Calculated properties

When Ir substituting for Ni in hcp Ni in P63/mmc (1 in 36) is calculated with mBEEF, the average DOS within approximately ±0.4 eV of the Fermi level is 1.014 states/eV per atom, the spin polarisation near the Fermi level is -67.03 % and the highest spin moment of any atom is 0.824 Bohr magnetons. When Mo3B4 in Immm is calculated with optPBE-vdW (remark: doubtful: it includes the strain energy of another functional's geometry), the ΔH_f is -0.37 eV/atom. We ran MACE-MPA-0 (machine-learned potential) on a V_{O}^{0} center (site 3 of 4) in MgZrGe2O7 in C2, No. 5 (33-atom supercell, referenced to the pure elements) and found that its E_f is 3.38 eV. When a neutral Ca-on-As antisite in CaYNi2As2 in P63/mmc (36-atom cell, from the pure elements) is calculated with GGA-PBEsol, the E_f is 4.20 eV. We ran r2SCAN meta-GGA on the SrAg3Ga2(110) surface in C2/m, No. 12 (4.1 Å thick film) and found that its average nearest-neighbor distance is 2.715 Å, its slab thickness d between the centres of the outermost atoms is 2.840 Å and its minimum interatomic distance is 2.596 Å. We ran r²SCAN+rVV10 on Ti4Ni3PtGe4 in P-43m, No. 215 and found that its volume per atom is 15.4 Å³ per atom. We ran PBEsol+DMFT on a Co_{Se}^{0} center in shandite Co3Sn2Se2 (supercell of 28 atoms) and found that its highest long-lived on-site d-electron moment in the paramagnetic (PM) phase is 1.552 Bohr magnetons and its maximum instantaneous local moment of a d shell is 1.841 Bohr magnetons. We ran r2SCAN meta-GGA on a Pb_{Ge} center (site 1 of 3) in RhGe4 in P3121, No. 152 (1/24 substitution) and found that its substitutional energy is 0.80 eV.